Computed values

amorphous In-Ga oxide (In:Ga = 2:1), O atom (bonded to 2 In and 1 Ga; 2.86 Å from the defect) at interstitial H (charge +1; as a hydroxyl; nearest metals Ga at 2.2 Å, Ga at 2.5 Å, In at 2.7 Å, In at 2.8 Å and Ga at 2.8 Å)
functional: HSE06 on r²SCAN geometries
remark: such values missed their lab check; a learned potential made the glass
quadrupole coupling C_Q of ¹⁷O: 3.58 MHz

amorphous InGaZnO4 (cooled at 270 K/ps), O atom (bonded to 2 In and 1 Ga; 3.31 Å from the defect) at two interstitial H from a split H2 (charge 0; as one H on metal and a hydroxyl; the metals nearest to either H are Zn at 1.7 Å, In at 2.1 Å, Zn at 2.5 Å, Zn at 2.5 Å and In at 2.7 Å)
functional: HSE06 on r²SCAN geometries
remark: such values missed their lab check; a learned potential made the glass
quadrupole coupling C_Q of ¹⁷O: 5.19 MHz